gaseous CoI(CO)3, name: tricarbonyliodocobalt by B2GP-PLYP-D3(BJ)//ωB97X-D3(BJ) (remark: a ground state's spin is unsure) → electronic energy of the singlet relative to the triplet -0.24 eV
gaseous NbS⁻, triplet, anion of: niobium monosulfide by PBE0-D3(BJ)//ωB97X-D3(BJ) (remark: the singlet is spin-contaminated, so the true gap is probably about twice this; a ground state's spin is unsure) → electronic energy of the singlet relative to the triplet 0.42 eV
gaseous NMe2⁺, triplet, cation of: dimethylaminyl radical by ωB97M-V//ωB97X-D3(BJ) (remark: a ground state's spin is unsure; the ion is taken intact, though it has a lower isomer) → electronic energy of the singlet relative to the triplet -0.02 eV
gaseous Mo(NtBu)Br2, name: dibromo(tert-butylimido)molybdenum by r²SCAN-D4//ωB97X-D3(BJ) (remark: the singlet is spin-contaminated, so the true gap is probably about twice this) → electronic energy of the singlet relative to the triplet 0.19 eV
gaseous Mo(NtBu)(NMe2)⁻, triplet, anion of: (tert-butylimido)(dimethylamido)molybdenum by ωB97M-V//ωB97X-D3(BJ) (remark: the singlet is spin-contaminated, so the true gap is probably about twice this) → electronic energy of the singlet relative to the triplet 0.40 eV
gaseous IrI4⁻, triplet, anion of: iridium tetraiodide by PBE0-D3(BJ)//ωB97X-D3(BJ) (remark: a ground state's spin is unsure) → electronic energy of the singlet relative to the triplet 0.22 eV
gaseous WCp2, name: bis(cyclopentadienyl)tungsten by ωB97M-V//ωB97X-D3(BJ) (remark: the singlet is spin-contaminated, so the true gap is probably about twice this) → electronic energy of the singlet relative to the triplet 0.17 eV
gaseous TaF2⁺, triplet, cation of: tantalum difluoride by PBE0-D3(BJ)//ωB97X-D3(BJ) (remark: the singlet is spin-contaminated, so the true gap is probably about twice this) → electronic energy of the singlet relative to the triplet 0.23 eV
gaseous VO(OiPr)2⁻, triplet, anion of: diisopropoxooxovanadium by B2GP-PLYP-D3(BJ)//ωB97X-D3(BJ) (remark: the singlet is spin-contaminated, so the true gap may differ much) → electronic energy of the singlet relative to the triplet 0.26 eV
gaseous Nb(OH)2⁺, triplet, cation of: dihydroxoniobium by PBE0-D3(BJ)//ωB97X-D3(BJ) (remark: the singlet is spin-contaminated, so the true gap is probably about twice this) → electronic energy of the singlet relative to the triplet 0.28 eV
gaseous ZrCl(OH), name: chloro(hydroxo)zirconium by B2GP-PLYP-D3(BJ)//ωB97X-D3(BJ) (remark: the singlet is spin-contaminated, so the true gap may differ much; a ground state's spin is unsure) → electronic energy of the singlet relative to the triplet 0.12 eV
gaseous FeI(CO)3⁻, triplet, anion of: tricarbonyliodoiron by ωB97M-V//ωB97X-D3(BJ) (remark: the singlet is spin-contaminated, so the true gap is probably about twice this; a ground state's spin is unsure) → electronic energy of the singlet relative to the triplet 0.52 eV
gaseous GeH⁻, triplet, anion of: germylidyne radical by PBE0-D3(BJ)//ωB97X-D3(BJ) (remark: the singlet is spin-contaminated, so the true gap is probably about twice this) → electronic energy of the singlet relative to the triplet 0.24 eV
gaseous Mo(NtBu)Br⁻, triplet, anion of: bromo(tert-butylimido)molybdenum by r²SCAN-D4//ωB97X-D3(BJ) (remark: the singlet is spin-contaminated, so the true gap is probably about twice this) → electronic energy of the singlet relative to the triplet 0.04 eV
gaseous Ru(OH)3⁺, triplet, cation of: trihydroxoruthenium by r²SCAN-D4//ωB97X-D3(BJ) (remark: the singlet is spin-contaminated, so the true gap is probably about twice this) → electronic energy of the singlet relative to the triplet 0.25 eV
gaseous MoF3Cl, name: chlorotrifluoromolybdenum by r²SCAN-D4//ωB97X-D3(BJ) (remark: the singlet is spin-contaminated, so the true gap is probably about twice this) → electronic energy of the singlet relative to the triplet 0.45 eV
gaseous IrOBr4⁻, triplet, anion of: tetrabromooxoiridium by B2GP-PLYP-D3(BJ)//ωB97X-D3(BJ) (remark: the singlet is spin-contaminated, so the true gap is probably about twice this) → electronic energy of the singlet relative to the triplet 0.23 eV
gaseous Ni(OH)⁺, triplet, cation of: hydroxonickel by B2GP-PLYP-D3(BJ)//ωB97X-D3(BJ) (remark: the singlet is spin-contaminated, so the true gap is probably about twice this) → electronic energy of the singlet relative to the triplet 0.51 eV
gaseous VS2⁻, triplet, anion of: vanadium disulfide by r²SCAN-D4//ωB97X-D3(BJ) (remark: the singlet is spin-contaminated, so the true gap is probably about twice this) → electronic energy of the singlet relative to the triplet 0.48 eV
gaseous MnO2⁺, triplet, cation of: manganese dioxide by PBE0-D3(BJ)//ωB97X-D3(BJ) (remark: the singlet is spin-contaminated, so the true gap is probably about twice this; a ground state's spin is unsure) → electronic energy of the singlet relative to the triplet 0.36 eV
gaseous ZrI⁺, triplet, cation of: zirconium monoiodide by r²SCAN-D4//ωB97X-D3(BJ) (remark: the singlet is spin-contaminated, so the true gap is probably about twice this) → electronic energy of the singlet relative to the triplet 0.22 eV
gaseous NiH2, name: nickel dihydride by r²SCAN-D4//ωB97X-D3(BJ) (remark: a ground state's spin is unsure) → electronic energy of the singlet relative to the triplet 0.05 eV
gaseous SOBr⁻, triplet, anion of: bromooxosulfur by r²SCAN-D4//ωB97X-D3(BJ) (remark: a ground state's spin is unsure) → electronic energy of the singlet relative to the triplet 0.21 eV
gaseous C2H⁺, triplet, cation of: ethynyl radical by B2GP-PLYP-D3(BJ)//ωB97X-D3(BJ) (remark: the singlet is spin-contaminated, so the true gap is probably about twice this) → electronic energy of the singlet relative to the triplet 0.51 eV